Calculated properties

formula	space group	system	measured	theory	remark	result
HfVAs(210) surface	Pnma, orthorhombic	-	-	r²SCAN	-	electron work function 3.99 eV
Ir2In5	P63/mmc, hexagonal	-	-	r²SCAN	-	magnetic moment per atom 0.00 Bohr magnetons per atom
FeAl15Sn8O32	P1, triclinic	-	-	HSEsol	-	calculated band gap E_g 3.41 eV
InZr3N2	P63/mmc	-	-	r²SCAN	-	E_f -1.45 eV per atom
MgZr3Tc2	Fd-3m, cubic	-	-	r2SCAN, with faces that a learned potential relaxed and DFT didn't	-	E_form of a 5 nm particle from MLFF-relaxed slabs not re-relaxed in DFT 0.211 eV per atom
Sc8Ni7CuP8H	Pm, monoclinic	NM calculation	-	r²SCAN	-	average volume per atom 13.5 A^3/atom
V2TcOs(221) surface	Fm-3m, cubic	-	-	r²SCAN	-	electron work function 4.18 eV
Ag3Sn3Ge2P6(100) surface	I-43m, cubic	-	-	r²SCAN	perhaps lowered by a distortion	specific surface energy 0.90 J m⁻²
K2Mo2O7	P-1, triclinic	-	-	r²SCAN	-	E_f -2.25 eV per atom
Tl2GeS3	P-1, triclinic	-	band gap = 2.3 eV, density = 5.66 g/cm³ (triclinic, directly measured density)	HSE	-	calculated smallest direct gap 2.88 eV; calculated band gap in the presence of spin-orbit coupling 2.53 eV; density 5.44 g/cm^3; energy above the convex hull of competing phases -6 meV per atom
AlSbO4(100) surface	I41md, tetragonal	-	-	r²SCAN	-	specific surface energy 1.39 J m⁻²
Ag8Al7NbO16	P-3m1, trigonal	-	-	r²SCAN	-	E_f -2.07 eV per atom
MgRuGe	P4/nmm	-	-	r2SCAN+rVV10	-	density 6.42 g/cm^3; energy above the convex hull of competing phases -82 meV per atom; cohesive energy (E_coh) 4.55 eV per atom; density of states at the Fermi energy 0.31 per eV per atom
Sc4TaN5	P63/mmc, hexagonal	-	-	r²SCAN	-	shear modulus μ 185 GPa; Young's modulus (Y) 443 GPa
Pd5AgTe	P4/mmm	interstitial H	-	r²SCAN	-	binding energy E_b of one inserted H atom -0.02 eV; V(host + one H atom) − V(host) 1.9 Å^3; difference in total cell magnetic moment (with minus without one interstitial H atom) 0.00 Bohr magnetons
SrCuBi(10-12) surface	P63/mmc, hexagonal	-	-	RPBE	-	non-dissociative O2 adsorption energy with the RPBE functional -2.59 eV
HfAs2(210) surface	Pnma, orthorhombic	-	-	r²SCAN	-	E_ad of F using r²SCAN -2.005 eV
Ca2ScTaO6(10-1) surface	P21/c, monoclinic	-	-	r²SCAN	-	H adsorption energy at an anion site 0.55 eV
Ho6Ga2Al	Immm, orthorhombic	-	-	r²SCAN	-	K_0 59 GPa
Y2ZrO5	C2/c, monoclinic	-	-	r²SCAN	-	E_f -3.77 eV per atom
Zr6O	R-3	no spin	-	r²SCAN	-	average volume per atom 20.4 A^3/atom
LiIrSn2	Cmcm, orthorhombic	-	-	r²SCAN	-	shear modulus μ 31 GPa; Young's modulus (Y) 82 GPa
Mn4Fe2Ga3	I4/mmm, tetragonal	-	-	r²SCAN	-	K_0 107 GPa
AgZn3GaS5	P1, triclinic	Cu_Zn center	-	r2SCAN, against HSE06's band edges	-	acceptor level above the VBM 1.09 eV; ionisation energy of the defect's deepest level with respect to the closer band edge 1.09 eV
ordered CdSe0.8S0.2	P3m1, trigonal	Sb_Se center	-	r2SCAN+rVV10, against HSE06's band edges	-	E_C − E_D 1.30 eV; acceptor level above the VBM 0.97 eV; ionisation energy of the defect's deepest level with respect to the closer band edge 0.60 eV
NiSi3P4	I-42m	-	-	r²SCAN	-	high-frequency dielectric constant ε_∞ (r2SCAN) 16.02
La2ZrO5	Pnma, orthorhombic	-	-	HSE	-	calculated band gap E_g 5.26 eV
Li4Pt3Si	R32, rhombohedral	-	-	r²SCAN	-	magnetic moment per atom 0.00 Bohr magnetons per atom
La7Ru3(071) surface	Pnma, orthorhombic	-	-	r2SCAN+rVV10	-	electron work function 2.98 eV
Sc2TiO5	Cmc21, orthorhombic	In_Ti center	-	the study of a defect in HSE06 (with r2SCAN's lattice and size correction)	-	donor level below the CBM (HSE06) 4.24 eV; HSE06 acceptor ionisation energy of the defect, measured from the top of the valence band 1.09 eV; deepest defect level from the nearest band edge (HSE06) 1.09 eV
Au5InSi	P4/mmm	(112) surface	-	r²SCAN	-	electron work function 4.74 eV
Ge4TeS3	P-1	-	-	r2SCAN+D4	-	density 4.54 g/cm^3; energy above the convex hull of competing phases 56 meV per atom